Q: What does B3LYP-D4/C-PCM with no outer waters give for [La(HO2)(H2O)7]²⁺(aq) (distorted capped square antiprismatic, singlet, ligand bound by 1 O and 1 OH, protonated at coordinated O; ligand, in any protonation state: peroxide)?
A: The distance between lanthanum and the coordinating oxygen of the ligand is 2.424 angstrom, the bond length from La to the ligand's OH is 2.645 Å, the shortest La–OH2 bond length is 2.656 angstrom and the longest La–O(aqua) distance is 2.691 angstrom.